Calculated properties

* atomic O adsorbed on Al-terminated θ-CuAl2(001) precovered with 10.9 O per nm², slab area 1.46 × 10⁻¹⁴ cm² per cell: rev-vdW-DF2 (remark: this method missed its lab check on clean surfaces; the surface itself rearranges; the layer rearranges into a higher form than its reference, and a lower one may exist; the layer has a lower arrangement that the search missed; may include a further rebuilding of the surface) ΔEf [H2O(g)/H2(g) reference] -2.71 eV, change in adsorption energy relative to the clean surface (positive = weaker binding) -0.60 eV
* O vacancy in the vicinity of the a-InGa3Zn2O8/a-HfO2 interface, at a depth of 2.6 Å in amorphous InGa3Zn2O8 from interface 2, with 1 Ga, 1 In and 1 Zn nearest neighbors, EF = E_VBM of a-InGa3Zn2O8, relative to molecular O2: HSE06 (remark: one site in one model; not checked against measurements) defect formation energy in charge state +1 1.61 eV, defect formation energy in charge state 0 3.99 eV
* SiCl2CH2CHCH2 adsorbed on Ni/Si-terminated NiSi(111): optB88-vdW//rev-vdW-DF2 (remark: the same calculation in rev-vdW-DF2 missed its lab check) E_f (vs. CH4(g), SiH4(g), HCl(g), H2(g)) -1.06 eV
* CH3C(C)(CH3)NH2 on Ru(0001): rev-vdW-DF2 (remark: this method missed its lab check) E_form (ref. CH4(g), NH3(g), H2(g)) 1.82 eV
* CHNH2 on Mo(321): RPBE//rev-vdW-DF2 (remark: the same calculation in rev-vdW-DF2 missed its lab check) E_form (ref. CH4(g), NH3(g), H2(g)) 1.07 eV
* CH2CCCCH on Co/Si-terminated CoSi2(110): optB88-vdW//rev-vdW-DF2 (remark: the same calculation in rev-vdW-DF2 missed its lab check) ΔEf [CH4(g)/H2(g) reference] 6.37 eV
* CH3C(O)O on Ir(211): rev-vdW-DF2 (remark: this method missed its lab check) E_form (ref. CH4(g), H2O(g), H2(g)) 0.71 eV
* F interstitial in 2:1:1 (In:Ga:Zn) amorphous In-Ga-Zn oxide, site of a twofold-coordinated fluoride anion at charge -1, F–In distances of 2.11 and 2.30 Å, Fermi energy at the conduction band edge, with respect to ½F2: HISS (remark: a learned potential made the glass; not checked against measurements; one site in one model; includes a lasting rearrangement of the glass) formation energy in charge state -1 -3.63 eV
* CNH2 adsorbate on γ-phase TiAl(110) with Al termination: rev-vdW-DF2 (remark: this method missed its lab check) E_form (ref. CH4(g), NH3(g), H2(g)) 0.94 eV
* SiH2Br on (010)-oriented ScSi with a mixed Sc/Si terminating layer (crystal axes chosen so that c < a < b): rev-vdW-DF2 (remark: this method missed its lab check; a bond is so stretched that an adsorbate may be little more than its pieces; some starts fell apart, so it may be short-lived) E_form (ref. SiH4(g), HBr(g), H2(g)) -2.73 eV
* CCHCHCHCO on Ni(111): optB88-vdW//rev-vdW-DF2 (remark: the same calculation in rev-vdW-DF2 missed its lab check) E_form (ref. CH4(g), H2O(g), H2(g)) 5.77 eV
* single F-for-O substitution in amorphous-phase InGaZnO4, n-type limit (EF at the CBM), chemical potentials set by ½F2 and ½O2, original first shell of the O site: Zn at 1.96 Å, In at 2.03 and 2.08 Å: HSE06 (remark: a learned potential made the glass; not checked against measurements; one site in one model) formation energy in charge state +1 -0.70 eV
* interstitial O2 in amorphous In-Ga-O (In:Ga = 1:1), void-adjacent site where it sits as triplet O2 in charge state 0, neither O bonded to a metal, EF at the CBM, relative to O2 gas: HSE06 (relaxed in HSE06) (remark: a learned potential made the glass; not checked against measurements, and a related check on crystals missed; without dispersion; one site in one model) formation energy in charge state 0 0.80 eV, formation energy in charge state -1 0.26 eV, formation energy in charge state -2 -0.17 eV
* O at an interstitial site in amorphous In-Ga oxide (In:Ga = 1:5 at. ratio), peroxide configuration when the defect charge is 0, one O coordinated to Ga at 1.91 and 2.04 Å, the other to Ga at 2.08 and 2.21 Å, Fermi energy at the conduction band edge, relative to ½O2: r2SCAN (remark: a learned potential made the glass; not checked against measurements, and a related check on crystals missed; a single hole may be bound too weakly; one site in one model; includes a lasting rearrangement of the glass) formation energy in charge state -1 -0.31 eV
* CHCHCHCHC adsorbed on Rh(111): r²SCAN+rVV10//rev-vdW-DF2 (remark: the same calculation in rev-vdW-DF2 missed its lab check; the slab's lower magnetic state isn't used) ΔEf [CH4(g)/H2(g) reference] 4.64 eV
* one N atom replacing one O atom in amorphous In-Ga oxide (In:Ga atomic ratio 2:1), O site initially coordinated by four In (2.08, 2.14, 2.15, 2.40 Å), Fermi level at the CBM, chemical potentials from ½N2 and ½O2: r2SCAN (remark: a learned potential made the glass; not checked against measurements, and a related check on crystals missed; one site in one model) formation energy in charge state +1 5.88 eV, formation energy in charge state -1 4.44 eV